compound & symmetry & system & functional & remark & highest power factor over relaxation time (600 K) [×10¹⁰ W/(m K² s)] & highest power factor over relaxation time (900 K) [×10¹⁰ W/(m K² s)] \\
\hline
barium hexafluoroantimonate & P$\bar{1}$ & hole transport & HSE06 + SOC & The holes are so heavy that they may hop rather than move in bands, which the calculation assumes & 6.8 & 6.5 \\